Calculated properties

At the r2SCAN level, Y2GeS (I4_1/amd, no. 141) shows a D_calc of 4.99 g/cm³, a signed distance to the hull of all other phases (positive above) of -26 meV per atom, a cohesive energy per atom of 5.50 eV atom⁻¹ and an electronic density of states at the Fermi level N(E_F) of 0.14 per eV per atom.